PET-OMat-S (machine-learned potential) predicts that CuCd2InS4 [No. 121] has a lowest zone-center optical phonon frequency (negative if imaginary) of 61.15 1/cm.
MACE-MPA-0 (machine-learned potential) predicts that La3CoAl3Sn2 [P-62m] has a lowest zone-center optical phonon frequency (negative if imaginary) of 68.62 1/cm.
MACE-MPA-0 (machine-learned potential) gives TaVMoC2 [No. 160] a lowest zone-center optical phonon frequency (negative if imaginary) of 103.6 1/cm.
PET-OMat-S (machine-learned potential) gives TiTa2Nb2 [No. 12] a lowest zone-center optical phonon frequency (negative if imaginary) of 82.71 1/cm.
DFT (PBEsol) gives TlSbO4 [No. 65] a lowest zone-center optical phonon frequency (negative if imaginary) of -38.36 1/cm.
DFT (PBEsol) predicts that Pd2Si [No. 225] has a lowest zone-center optical phonon frequency (negative if imaginary) of 192.9 1/cm.
MACE-MPA-0 (machine-learned potential) predicts that MgNiSn2 [Cmmm] has a lowest zone-center optical phonon frequency (negative if imaginary) of 71.35 1/cm.
DFT (PBEsol) gives Y5ZrN6 [No. 12] a lowest zone-center optical phonon frequency (negative if imaginary) of 148.4 1/cm.
PET-OMat-S (machine-learned potential) gives SrPt2InSb [No. 11] a lowest zone-center optical phonon frequency (negative if imaginary) of 30.98 1/cm.
EAM (force field) gives Co4PtNi2 [No. 160] a lowest zone-center optical phonon frequency (negative if imaginary) of 44.75 1/cm.
SevenNet-l3i5 (machine-learned potential) gives K2NaNbO4 [No. 82] a lowest zone-center optical phonon frequency (negative if imaginary) of 91.85 1/cm.
SevenNet-0 (machine-learned potential) gives MgScNi [No. 123] (remark: doubtful: it relaxed to a cell whose proportions differ from the given one's by over 8%) a lowest zone-center optical phonon frequency (negative if imaginary) of 77.18 1/cm.